DFT results

monoclinic YScIn2N4 (P2/m, no. 10), point defect Ti_Sc, substituted fraction x = 1/4 by DFT-PBEsol => substitution energy E_sub 1.82 eV